Calculations on MnZrSi [P-62m] with r2SCAN yield a Curie Weiss temperature of 684 K.